Computed values

Q: What does harmonic transition-state theory on RPBE//rev-vdW-DF2 give for the reaction HCOOH* → HCOO* + H* on Mo(110) precovered with 7.1 CO per nm² (1.12 nm² cell) (remark: the layer rearranges into a higher form than its reference, and a lower one may exist; any barrier to entering the layer is left out)?
A: The log10 of the reaction probability per collision from the gas (300 °C, if the layer doesn't block it) is -5.8.

Q: What does harmonic transition-state theory on rev-vdW-DF2 give for the reaction Cu(dmap)2* → Cu(dmap)* + dmap* on Al-terminated θ-CuAl2(001) precovered with 5.5 C2H5 per nm² (1.83 nm² cell, dmap: 1-dimethylamino-2-propoxide) (remark: this method missed its lab check on clean surfaces' barriers; the surface itself rearranges; the layer rearranges into a higher form than its reference, and a lower one may exist; any barrier to entering the layer is left out; may be too fast, as any rise to the separated fragments isn't counted)?
A: The log10 of the reaction probability per collision from the gas (300 °C, if the layer doesn't block it) is -6.1.

Task: estimate the harmonic transition-state theory on rev-vdW-DF2 result for the Cl-transfer step from adsorbed ZnCl2 to the W(110) surface, ZnCl2* → ZnCl* + Cl* (remark: this method missed its lab check on barriers; no saddle was found on the path).
Answer: log10 of the reaction probability per collision from the gas (300 °C) 0.0

Q: What does harmonic transition-state theory on r2SCAN+rVV10//rev-vdW-DF2 give for the reaction H2O* → OH* + H* on Ru(0001) precovered with 1.9 chd per nm² (1.59 nm² cell, chd: 1,3-cyclohexadiene) (remark: the same calculation in rev-vdW-DF2 missed its lab check on clean surfaces' barriers; any barrier to entering the layer is left out)?
A: The log10 of the reaction probability per collision from the gas (300 °C, if the layer doesn't block it) is -1.4.

Q: What does harmonic transition-state theory on optB88-vdW//rev-vdW-DF2 give for the reaction Al(CH3)3* → Al(CH3)2* + CH3* on Al-terminated γ-TiAl(110) precovered with 4.4 N(CH3)2 per nm² (surface cell area 1.37 nm²) (remark: the same calculation in rev-vdW-DF2 missed its lab check on clean surfaces' barriers; the saddle has no imaginary mode on a rigid slab; the layer rearranges into a higher form than its reference, and a lower one may exist)?
A: The log10 of the reaction probability per collision from the gas (300 °C, if the layer doesn't block it) is -15.4.

Q: What does harmonic transition-state theory on RPBE//rev-vdW-DF2 give for the reaction RuCl2(CO)3* → RuCl2(CO)2* + CO* on Al-terminated RuAl(100) precovered with 14.9 Al per nm² (1.07 nm² cell) (remark: the layer is metastable; only an estimate, as no saddle converged; may be too fast, as any rise to the separated fragments isn't counted; further bonds break past the saddle)?
A: The log10 of the reaction probability per collision from the gas (300 °C) is 0.0.

Q: What does harmonic transition-state theory on optB88-vdW//rev-vdW-DF2 give for the step Si3H8* → SiH3SiH2SiH2* + H* on F-precovered CsCl-type RuSi(110) (Ru/Si termination, 12.3 F nm⁻²) (surface cell area 0.97 nm²) (remark: the same calculation in rev-vdW-DF2 missed its lab check on clean surfaces' barriers; the layer has a lower arrangement that the search missed; the surface itself rearranges; counts from the reactant's rearranged layer; may include a further rebuilding of the surface)?
A: The log10 of the reaction probability per collision from the gas (300 °C, if the layer doesn't block it) is -0.3.

Q: What does harmonic transition-state theory on r2SCAN+rVV10//rev-vdW-DF2 give for WOCl4* → WCl4* + O* on Si-terminated tetragonal WSi2(112) with 12.1 O/nm² preadsorbed (surface cell area 1.24 nm²) (remark: the same calculation in rev-vdW-DF2 missed its lab check on clean surfaces' barriers; the barrier may be far too high, as the path may not begin at the reactant's lowest pose; the surface itself rearranges; the layer rearranges into a higher form than its reference, and a lower one may exist; may include a further rebuilding of the surface; may be too fast, as any rise to the separated fragments isn't counted)?
A: The log10 of the reaction probability per collision from the gas (300 °C, if the layer doesn't block it) is -7.4.

Task: estimate the harmonic transition-state theory on rev-vdW-DF2 result for the reaction N2H4* → NH2NH* + H* on Rh(111) precovered with 2.5 Me-amd per nm² (1.57 nm² cell, Me-amd: N,N'-dimethylacetamidinate) (remark: this method missed its lab check on clean surfaces' barriers; any barrier to entering the layer is left out).
Answer: log10 of the reaction probability per collision from the gas (300 °C, if the layer doesn't block it) 0.0

Q: What does harmonic transition-state theory on optB88-vdW//rev-vdW-DF2 give for TaBr5* dissociation to TaBr4* + Br* on the (10-12) face of Si-terminated TaSi2 carrying 3.9 N(CH3)2 per nm² (surface cell area 1.53 nm²) (remark: the same calculation in rev-vdW-DF2 missed its lab check on clean surfaces' barriers; the surface itself rearranges; may be too fast, as any rise to the separated fragments isn't counted)?
A: The log10 of the reaction probability per collision from the gas (300 °C, if the layer doesn't block it) is -2.3.

Task: estimate the harmonic transition-state theory on optB88-vdW//rev-vdW-DF2 result for the reaction Al(CH3CH(CH2)CH3)3* → Al(CH3CH(CH2)CH3)2* + CH3CH(CH2)CH3* on Al/Ni-terminated NiAl(110) precovered with 2.4 Me-amd per nm² (1.64 nm² cell, Me-amd: N,N'-dimethylacetamidinate) (remark: the same calculation in rev-vdW-DF2 missed its lab check on clean surfaces' barriers; the layer rearranges into a higher form than its reference, and a lower one may exist; any barrier to entering the layer is left out; may be too fast, as any rise to the separated fragments isn't counted).
Answer: log10 of the reaction probability per collision from the gas (300 °C, if the layer doesn't block it) -7.7

Q: What does harmonic transition-state theory on rev-vdW-DF2 give for the reaction Ir(hfac)(CO)2* → Ir(hfac)(CO)* + CO* on Ir(211) precovered with 7.7 NH per nm² (1.82 nm² cell, hfac: hexafluoroacetylacetonate) (remark: this method missed its lab check on clean surfaces' barriers; may be too fast, as any rise to the separated fragments isn't counted)?
A: The log10 of the reaction probability per collision from the gas (300 °C, if the layer doesn't block it) is 0.0.

Q: What does harmonic transition-state theory on optB88-vdW//rev-vdW-DF2 give for IrCl(CO)3* ⟶ IrCl(CO)2* + CO* on Al/Ir-terminated IrAl(110) with an Cl areal density of 5.9 atoms per nm² (surface cell area 1.02 nm²) (remark: the same calculation in rev-vdW-DF2 missed its lab check on clean surfaces' barriers; the surface itself rearranges; the layer rearranges into a higher form than its reference, and a lower one may exist; may be too fast, as any rise to the separated fragments isn't counted; further bonds break past the saddle)?
A: The log10 of the reaction probability per collision from the gas (300 °C, if the layer doesn't block it) is 0.0.

Task: estimate the harmonic transition-state theory on rev-vdW-DF2 result for the reaction Sc(MeCp)3* → Sc(cyclo[C(CH2)CHCHCHCH])(MeCp)2* + H* on Al/Sc-terminated Al3Sc(111) precovered with 2.5 CH3CH(CH2)CH3 per nm² (surface cell area 2.03 nm²) (remark: this method missed its lab check on clean surfaces' barriers; the surface itself rearranges; the layer rearranges into a higher form than its reference, and a lower one may exist; any barrier to entering the layer is left out; may be too fast, as any rise to the separated fragments isn't counted).
Answer: log10 of the reaction probability per collision from the gas (300 °C, if the layer doesn't block it) -3.0

Task: estimate the harmonic transition-state theory on optB88-vdW//rev-vdW-DF2 result for the elementary step MoOCl4* → MoCl4* + O* on the Si termination of tetragonal MoSi2(112) at 7.3 nm⁻² H precoverage (surface cell area 1.24 nm²) (remark: the same calculation in rev-vdW-DF2 missed its lab check on clean surfaces' barriers; the barrier may be too high, as the path starts above the reactants' lowest state; the surface itself rearranges; the layer rearranges into a higher form than its reference, and a lower one may exist; any barrier to entering the layer is left out; may be too fast, as any rise to the separated fragments isn't counted).
Answer: log10 of the reaction probability per collision from the gas (300 °C, if the layer doesn't block it) 0.0

Task: estimate the harmonic transition-state theory on r2SCAN+rVV10//rev-vdW-DF2 result for the reaction SiH2I2* → SiHI2* + H* on Si-terminated C54-TiSi2(111) precovered with 3.7 N(CH3)2 per nm² (1.36 nm² cell) (remark: the same calculation in rev-vdW-DF2 missed its lab check on clean surfaces' barriers).
Answer: log10 of the reaction probability per collision from the gas (300 °C, if the layer doesn't block it) -8.9

Task: estimate the harmonic transition-state theory on rev-vdW-DF2 result for the fragmentation of surface-bound AlH(CH3)2 into AlH(CH3) and CH3 adsorbates on Al-terminated Al3Ti(110) after preadsorption of 6.4 × 10¹⁴ I atoms/cm² (surface cell area 1.4 nm²) (remark: this method missed its lab check on clean surfaces' barriers; the layer has a lower arrangement that the search missed; the surface itself rearranges; counts from the reactant's rearranged layer; any barrier to entering the layer is left out).
Answer: log10 of the reaction probability per collision from the gas (300 °C, if the layer doesn't block it) -2.8

Q: What does harmonic transition-state theory on RPBE//rev-vdW-DF2 give for the reaction CoCp(CO)2* → Co(cyclo[CCHCHCHCH])(CO)2* + H* on Si-terminated CoSi2(111) precovered with 3.4 (Cp) per nm² (1.49 nm² cell) (remark: the barrier may be far too high, as the path may not begin at the reactant's lowest pose; the surface itself rearranges; the layer rearranges into a higher form than its reference, and a lower one may exist; the search may have missed a lower arrangement of the layer; may be too fast, as any rise to the separated fragments isn't counted)?
A: The log10 of the reaction probability per collision from the gas (300 °C, if the layer doesn't block it) is -40.8.

Q: What does harmonic transition-state theory on optB88-vdW//rev-vdW-DF2 give for the reaction NiCp(NO)* → Ni(NO)* + (Cp)* on Si-terminated NiSi2(111) precovered with 5.2 I per nm² (1.15 nm² cell) (remark: the same calculation in rev-vdW-DF2 missed its lab check on clean surfaces' barriers; may be too fast, as any rise to the separated fragments isn't counted)?
A: The log10 of the reaction probability per collision from the gas (300 °C, if the layer doesn't block it) is -4.6.

Task: estimate the harmonic transition-state theory on RPBE//rev-vdW-DF2 result for the reaction PtF6* → PtF5* + F* on Si-terminated PtSi(011) (axes b < a < c) precovered with 5.1 F per nm² (1.58 nm² cell) (remark: the barrier may be too high, as the path starts above the reactants' lowest state; the surface itself rearranges; the layer rearranges into a higher form than its reference, and a lower one may exist; a lower path, on which other bonds change too, may exist; any barrier to entering the layer is left out; may be too fast, as any rise to the separated fragments isn't counted; further bonds break past the saddle).
Answer: log10 of the reaction probability per collision from the gas (300 °C, if the layer doesn't block it) 0.0

Task: estimate the harmonic transition-state theory on optB88-vdW//rev-vdW-DF2 result for SiH3N(CH3)2* → SiH2N(CH3)2* + H* on a NiSi(111) slab (Ni/Si-terminated) with a preadsorbed EtCp coverage of 1.9 nm⁻² (surface cell area 1.54 nm²) (remark: the same calculation in rev-vdW-DF2 missed its lab check on clean surfaces' barriers; the saddle has no imaginary mode on a rigid slab; any barrier to entering the layer is left out; the saddle is mainly another motion than the bond's breaking; may be too fast, as any rise to the separated fragments isn't counted).
Answer: log10 of the reaction probability per collision from the gas (300 °C, if the layer doesn't block it) -0.5

Q: What does harmonic transition-state theory on RPBE//rev-vdW-DF2 give for Si2Cl6(a) → SiCl2SiCl3(a) + Cl(a) on Si-terminated Mo3Si(110) predosed to a coverage of 5.9 Br atoms/nm² (surface cell area 1.35 nm²) (remark: DFT didn't follow the whole path; may be too fast, as any rise to the separated fragments isn't counted)?
A: The log10 of the reaction probability per collision from the gas (300 °C, if the layer doesn't block it) is -28.5.

Task: estimate the harmonic transition-state theory on optB88-vdW//rev-vdW-DF2 result for the reaction SiH3CH3* → CH3* + SiH3* on Ni-terminated δ-Ni2Si(100) (axes b < a < c) precovered with 2.9 PF3 per nm² (surface cell area 1.05 nm²) (remark: the same calculation in rev-vdW-DF2 missed its lab check on clean surfaces' barriers; the barrier may be too high, as the path starts above the reactants' lowest state; the layer rearranges into a higher form than its reference, and a lower one may exist).
Answer: log10 of the reaction probability per collision from the gas (300 °C, if the layer doesn't block it) -1.8